First-principles data

Q: What does mBEEF give for Pt<sub>2</sub>Ni<sub>3</sub>Pb<sub>4</sub> in P3m1, trigonal?
A: The DOS near E<sub>F</sub> (about ±0.2 eV) is 0.503 states/eV per atom.

Task: estimate the vdW-DF2 result for GaSF in P3m1, trigonal.
Answer: theoretical minimum vertical band gap 2.550 eV